DFT (r2SCAN) predicts that Zr₂TiZnC (zirconium titanium zinc carbide) (P4/mmm, no. 123) has a Zr 4d projected DOS at the Fermi level (states/eV per Zr atom) of 0.37, a Ti 3d projected DOS at the Fermi level (states/eV per Ti atom) of 0.79, a Zn 3d projected DOS at the Fermi level (states/eV per Zn atom) of 0.011 and a C 2p projected DOS at the Fermi level (states/eV per C atom) of 0.035.
r2SCAN+rVV10 predicts that niobium(IV) telluride (Fmm2, no. 42) has a Nb 4d projected DOS at the Fermi level (states/eV per Nb atom) of 0.74, a Te 5s projected DOS at the Fermi level (states/eV per Te atom) of 0.009 and a Te 5p projected DOS at the Fermi level (states/eV per Te atom) of 0.17.
r2SCAN+rVV10 gives BaZrBi2 (R-3m) a Ba 5d projected DOS at the Fermi level (states/eV per Ba atom) of 0.17, a Zr 4d projected DOS at the Fermi level (states/eV per Zr atom) of 0.33, a Bi 6s projected DOS at the Fermi level (states/eV per Bi atom) of 0.001 and a Bi 6p projected DOS at the Fermi level (states/eV per Bi atom) of 0.13.
DFT (r2SCAN) gives UMoC2 (Pnma) a U 6d projected DOS at the Fermi level (states/eV per U atom) of 0.15, a U 5f projected DOS at the Fermi level (states/eV per U atom) of 1.56, a Mo 4d projected DOS at the Fermi level (states/eV per Mo atom) of 0.49 and a C 2p projected DOS at the Fermi level (states/eV per C atom) of 0.099.